When a tin-for-antimony substitution (Sn(Sb)) in SbAsSe3 [#62] is calculated with the study of a defect in HSE06 (with r2SCAN+rVV10's lattice and size correction), the donor level below the CBM (HSE06) is 0.72 eV, the defect acceptor charge transition level (CTL) relative to EV from the HSE06 hybrid functional is 0.28 eV and the HSE06 trap depth of the deepest defect level, relative to the nearest band edge is 0.28 eV.

When a bromine-for-selenium substitution (Br(Se)) in In2GeSe [#122] is calculated with a hydrogen-like model (on r2SCAN's band mass) (remark: a hydrogen-like estimate), the donor level below the CBM (HSE06) is 0.00 eV and the HSE06 trap depth of the deepest defect level, relative to the nearest band edge is 0.00 eV.

We ran the study of a defect in HSE06 (with r2SCAN's lattice and size correction) on a tungsten-for-scandium substitution (W(Sc)) in scandium pyrogermanate [#227] and found that its donor level below the CBM (HSE06) is 1.25 eV, its defect acceptor charge transition level (CTL) relative to EV from the HSE06 hybrid functional is 4.76 eV and its HSE06 trap depth of the deepest defect level, relative to the nearest band edge is 2.12 eV.

We ran the study of a defect in HSE06 (with r2SCAN's lattice and size correction) on Ti on Bi's site in Bi7Ta3O18 [P1] and found that its donor level below the CBM (HSE06) is 0.97 eV, its defect acceptor charge transition level (CTL) relative to EV from the HSE06 hybrid functional is 3.30 eV and its HSE06 trap depth of the deepest defect level, relative to the nearest band edge is 0.97 eV.

When Si on As's site in Sm2As4O9 [P-1] is calculated with the study of a defect in HSE06 (with r2SCAN's lattice and size correction) (remark: 4f levels left out), the donor level below the CBM (HSE06) is 1.23 eV, the defect acceptor charge transition level (CTL) relative to EV from the HSE06 hybrid functional is 3.26 eV and the HSE06 trap depth of the deepest defect level, relative to the nearest band edge is 1.23 eV.

We ran a hydrogen-like model (on r2SCAN+rVV10's band mass) on a copper self-interstitial (Cu(i)) in Cu2CdSnTe2Se2 [#42] (remark: a hydrogen-like estimate) and found that its donor level below the CBM (HSE06) is 0.01 eV and its HSE06 trap depth of the deepest defect level, relative to the nearest band edge is 0.01 eV.

We ran the study of a defect in HSE06 (with r2SCAN+rVV10's lattice and size correction) on a nickel interstitial (Ni(i)) in InSiAs [#44] and found that its donor level below the CBM (HSE06) is 0.96 eV and its HSE06 trap depth of the deepest defect level, relative to the nearest band edge is 0.21 eV.

We ran a hydrogen-like model (on r2SCAN's band mass) on Sn on In's site in SrIn2O4 [Pnma] (remark: a hydrogen-like estimate) and found that its donor level below the CBM (HSE06) is 0.02 eV and its HSE06 trap depth of the deepest defect level, relative to the nearest band edge is 0.02 eV.

We ran the study of a defect in HSE06 (with r2SCAN's lattice and size correction) on an aluminum-for-magnesium substitution (Al(Mg)) in Mg6Se5S [#12] and found that its donor level below the CBM (HSE06) is 0.23 eV, its defect acceptor charge transition level (CTL) relative to EV from the HSE06 hybrid functional is 2.63 eV and its HSE06 trap depth of the deepest defect level, relative to the nearest band edge is 0.23 eV.

When a chlorine interstitial (Cl(i)) in AuO [#12] is calculated with the study of a defect in HSE06 (in r2SCAN+rVV10's lattice), the donor level below the CBM (HSE06) is 0.52 eV and the HSE06 trap depth of the deepest defect level, relative to the nearest band edge is 0.32 eV.

When a copper interstitial (Cu(i)) in strontium orthogermanate [#33] is calculated with the study of a defect in HSE06 (with r2SCAN's lattice and size correction), the donor level below the CBM (HSE06) is 1.29 eV, the defect acceptor charge transition level (CTL) relative to EV from the HSE06 hybrid functional is 4.19 eV and the HSE06 trap depth of the deepest defect level, relative to the nearest band edge is 1.75 eV.

We ran the study of a defect in HSE06 (with r2SCAN+rVV10's lattice and size correction) on a germanium-for-arsenic substitution (Ge(As)) in MgSnAsP [#24] and found that its donor level below the CBM (HSE06) is 1.45 eV, its defect acceptor charge transition level (CTL) relative to EV from the HSE06 hybrid functional is 0.80 eV and its HSE06 trap depth of the deepest defect level, relative to the nearest band edge is 0.80 eV.

We ran the study of a defect in HSE06 (with r2SCAN+rVV10's lattice and size correction) on a cobalt interstitial (Co(i)) in beta-germanium diselenide and found that its donor level below the CBM (HSE06) is 0.70 eV, its defect acceptor charge transition level (CTL) relative to EV from the HSE06 hybrid functional is 1.97 eV and its HSE06 trap depth of the deepest defect level, relative to the nearest band edge is 0.70 eV.

When a manganese-for-indium substitution (Mn(In)) in InTa3O9 [#11] is calculated with the study of a defect in HSE06 (with r2SCAN's lattice and size correction), the donor level below the CBM (HSE06) is 3.44 eV, the defect acceptor charge transition level (CTL) relative to EV from the HSE06 hybrid functional is 1.56 eV and the HSE06 trap depth of the deepest defect level, relative to the nearest band edge is 1.56 eV.

When a zinc interstitial (Zn(i)) in Ba2Cu2S3 [#12] is calculated with the study of a defect in HSE06 (in r2SCAN+rVV10's lattice), the donor level below the CBM (HSE06) is 1.13 eV and the HSE06 trap depth of the deepest defect level, relative to the nearest band edge is 0.46 eV.

When Br on S's site in Bi4Sb2S9 [C2/c] is calculated with the study of a defect in HSE06 (with r2SCAN+rVV10's lattice and size correction), the donor level below the CBM (HSE06) is 0.38 eV, the defect acceptor charge transition level (CTL) relative to EV from the HSE06 hybrid functional is 1.62 eV and the HSE06 trap depth of the deepest defect level, relative to the nearest band edge is 0.38 eV.

When a tellurium-for-phosphorus substitution (Te(P)) in Be2Sn2AsP3 [#5] is calculated with a hydrogen-like model (on r2SCAN's band mass) (remark: a hydrogen-like estimate), the donor level below the CBM (HSE06) is 0.03 eV and the HSE06 trap depth of the deepest defect level, relative to the nearest band edge is 0.03 eV.

When a cobalt-for-gallium substitution (Co(Ga)) in Ga3AlN4 [#8] is calculated with the study of a defect in HSE06 (with r2SCAN's lattice and size correction), the donor level below the CBM (HSE06) is 3.52 eV, the defect acceptor charge transition level (CTL) relative to EV from the HSE06 hybrid functional is 1.60 eV and the HSE06 trap depth of the deepest defect level, relative to the nearest band edge is 1.60 eV.

When a vanadium-for-titanium substitution in CaTi3O7 [#62] is calculated with the study of a defect in HSE06 (with r2SCAN's lattice and size correction), the donor level below the CBM (HSE06) is 2.61 eV and the HSE06 trap depth of the deepest defect level, relative to the nearest band edge is 2.20 eV.

We ran the study of a defect in HSE06 (with r2SCAN's lattice and size correction) on a selenium interstitial (Se(i)) in Ca2MoO5 [#5] and found that its donor level below the CBM (HSE06) is 2.27 eV, its defect acceptor charge transition level (CTL) relative to EV from the HSE06 hybrid functional is 3.71 eV and its HSE06 trap depth of the deepest defect level, relative to the nearest band edge is 2.27 eV.

We ran the study of a defect in HSE06 (with r2SCAN+rVV10's lattice and size correction) on antisite tellurium on the bismuth sublattice (Te(Bi)) in Bi3SbTe6 [#11] and found that its donor level below the CBM (HSE06) is 0.16 eV, its defect acceptor charge transition level (CTL) relative to EV from the HSE06 hybrid functional is 0.80 eV and its HSE06 trap depth of the deepest defect level, relative to the nearest band edge is 0.16 eV.

When Ru on W's site in WSe2 [P63/mmc] is calculated with the study of a defect in HSE06 (with r2SCAN+rVV10's lattice and size correction), the donor level below the CBM (HSE06) is 1.05 eV, the defect acceptor charge transition level (CTL) relative to EV from the HSE06 hybrid functional is 1.38 eV and the HSE06 trap depth of the deepest defect level, relative to the nearest band edge is 0.47 eV.

When In on Sn's site in SrSn2O3 [Pcca] is calculated with the study of a defect in HSE06 (with r2SCAN+rVV10's lattice and size correction), the donor level below the CBM (HSE06) is 2.42 eV, the defect acceptor charge transition level (CTL) relative to EV from the HSE06 hybrid functional is 1.39 eV and the HSE06 trap depth of the deepest defect level, relative to the nearest band edge is 1.38 eV.

We ran the study of a defect in HSE06 (with r2SCAN's lattice and size correction) on a chromium-for-erbium substitution (Cr(Er)) in Er4Zr3O12 [#2] (remark: 4f levels left out) and found that its donor level below the CBM (HSE06) is 4.21 eV and its defect acceptor charge transition level (CTL) relative to EV from the HSE06 hybrid functional is 3.80 eV.